Simulation summary

4H-silicon carbide [P63mc, no. 186], Ag-for-Si substitution, 4H polytype, hexagonal (h) Si site, neutral, 3 unpaired electrons; DFT (PBEsol) (remark: from a small supercell, whose images affect the defect strongly); Ag-C bond length (3 nearest C atoms): 2.11 Å; Ag–C bond-stretching force constant (3 nearest C neighbours): 6.9 eV/Å²; d(Ag–C) for the 4th nearest C atom: 2.12 Å; spring constant along the line from silver to the 4th closest carbon atom: 6.3 eV/Å²